Formula; Space group; Theory; Enthalpy of formation [eV atom⁻¹]
HfIrCuIn; F-43m, No. 216; DFT (r2SCAN); -0.48